[harmonic transition-state theory on rev-vdW-DF2] the reaction ZrI4* + H* → ZrI3* + HI* on Si-terminated ZrSi2(021) (axes c < a < b) (remark: this method missed its lab check on barriers; the saddle is mainly another motion than the bond's breaking): 200 °C forward rate constant per site at unit coverages, log10(k/s⁻¹) = -6.1, 300 °C forward rate constant per site at unit coverages, log10(k/s⁻¹) = -2.6, 400 °C forward rate constant per site at unit coverages, log10(k/s⁻¹) = -0.1, log10 of the reverse rate constant in s⁻¹ at 300 °C, per site at unit coverages = 5.8
[harmonic transition-state theory on optB88-vdW//rev-vdW-DF2] surface reaction SiH₂I* → SiHI* + H* on the Ni-terminated δ-Ni₂Si(100) surface (axes b < a < c) (remark: the same calculation in rev-vdW-DF2 missed its lab check on barriers; a pose with a barely broken bond is lower): log10 of the rate constant of the forward reaction in s⁻¹ at 200 °C = 9.4, log10 of the rate constant of the forward reaction in s⁻¹ at 300 °C = 10.1, log10 of the rate constant of the forward reaction in s⁻¹ at 400 °C = 10.6
[harmonic transition-state theory on RPBE//rev-vdW-DF2] *HCOO → *HCO + *O over Ru(10-11): log10 of the rate constant of the forward reaction in s⁻¹ at 200 °C = 1.1, log10 of the rate constant of the forward reaction in s⁻¹ at 300 °C = 3.1, log10 of the rate constant of the forward reaction in s⁻¹ at 400 °C = 4.5, log10 of the reverse rate constant in s⁻¹ at 300 °C, per site at unit coverages = 0.6
[harmonic transition-state theory on RPBE//rev-vdW-DF2] the reaction SiH2SiH2* → 2 SiH2* on Si-terminated Mo5Si3(110) (remark: the saddle has no imaginary mode on a rigid slab): log10 of the rate constant of the forward reaction in s⁻¹ at 200 °C = 9.0, log10 of the rate constant of the forward reaction in s⁻¹ at 300 °C = 9.6, log10 of the rate constant of the forward reaction in s⁻¹ at 400 °C = 10.0, log10 of the reverse rate constant in s⁻¹ at 300 °C, per site at unit coverages = 8.6
[harmonic transition-state theory on RPBE//rev-vdW-DF2] AlH₂I(ads) → AlH₂(ads) + I(ads) on CoAl(110) with mixed Al/Co termination (remark: the saddle is mainly another motion than the bond's breaking): log10 of the rate constant of the forward reaction in s⁻¹ at 200 °C = 2.2, log10 of the rate constant of the forward reaction in s⁻¹ at 300 °C = 3.9, log10 of the rate constant of the forward reaction in s⁻¹ at 400 °C = 5.1, log10 of the reverse rate constant in s⁻¹ at 300 °C, per site at unit coverages = 5.2, log10 of the reactive uptake coefficient per gas-surface collision at T = 300 °C = 0.0
[harmonic transition-state theory on rev-vdW-DF2] decomposition of adsorbed Si(CH₃)₂(OH) to adsorbed Si(CH₃)₂ and adsorbed OH on the Mo(110) surface (remark: this method missed its lab check on barriers): log10 of the rate constant of the forward reaction in s⁻¹ at 200 °C = 8.6, log10 of the rate constant of the forward reaction in s⁻¹ at 300 °C = 9.5, log10 of the rate constant of the forward reaction in s⁻¹ at 400 °C = 10.1, log10 of the reverse rate constant in s⁻¹ at 300 °C, per site at unit coverages = 7.3
[harmonic transition-state theory on RPBE//rev-vdW-DF2] *CH₃C(CH₂)NH → *CH₃C(CH₂)N + *H over Cu(111): log10 of the rate constant of the forward reaction in s⁻¹ at 200 °C = -4.6, log10 of the rate constant of the forward reaction in s⁻¹ at 300 °C = -1.5, log10 of the rate constant of the forward reaction in s⁻¹ at 400 °C = 0.6, log10 of the reverse rate constant in s⁻¹ at 300 °C, per site at unit coverages = 4.3
[harmonic transition-state theory on r2SCAN+rVV10//rev-vdW-DF2] scission of CH₃CHCH₂* into CH₃CCH₂* and H* on γ-TiAl(110) terminated by Al (remark: the same calculation in rev-vdW-DF2 missed its lab check on barriers; the slab's lower magnetic state isn't used): log10 of the rate constant of the forward reaction in s⁻¹ at 200 °C = 7.7, log10 of the rate constant of the forward reaction in s⁻¹ at 300 °C = 8.2, log10 of the rate constant of the forward reaction in s⁻¹ at 400 °C = 8.5, log10 of the reverse rate constant in s⁻¹ at 300 °C, per site at unit coverages = 4.6, log10 of the reactive uptake coefficient per gas-surface collision at T = 300 °C = -4.0